compound	symmetry	system	method	remark	result
cubic TiNiCo₄	No. 216	on the lattice of TiIrCo4	MACE-MPA-0 (machine-learned potential)	-	minimum optical phonon frequency ω_min at the Γ point (imaginary modes negative) 77.20 cm-1
tetragonal Mg₂CdZnS₄	No. 111	-	PBEsol+U	-	minimum optical phonon frequency ω_min at the Γ point (imaginary modes negative) 67.44 cm-1; mean electronic dielectric constant ε_∞ 5.034; orientationally averaged refractive index in the long-wavelength limit 2.244; signed birefringence (n_ε − n_ω) -0.031
tetragonal Mg₂SnSiN₄	No. 121	-	PET-OMat-S+D3(BJ) (machine-learned potential)	-	minimum optical phonon frequency ω_min at the Γ point (imaginary modes negative) 200.4 cm-1
rhombohedral AlGeSe	No. 166	-	PET-OMat-S+D3(BJ) (machine-learned potential)	-	minimum optical phonon frequency ω_min at the Γ point (imaginary modes negative) 50.13 cm-1
CdHg5Se2Te4	Cm	-	Stillinger-Weber (force field)	-	minimum optical phonon frequency ω_min at the Γ point (imaginary modes negative) 38.30 cm-1
orthorhombic Lu₂RuP	No. 38	-	PET-OMAD-S (machine-learned potential)	doubtful: it relaxed to a cell whose proportions differ from the given one's by over 8%	minimum optical phonon frequency ω_min at the Γ point (imaginary modes negative) 99.01 cm-1
rhombohedral InGaS₂	No. 160	-1% uniaxial strain along [0001]	rVV10	-	minimum optical phonon frequency ω_min at the Γ point (imaginary modes negative) 24.63 cm-1
Sr2AuCu	Fm-3m	-	DFT (r2SCAN)	-	minimum optical phonon frequency ω_min at the Γ point (imaginary modes negative) 54.76 cm-1; λ_e-ph 0.431; mean free path of electrons at room temperature 7.263 nm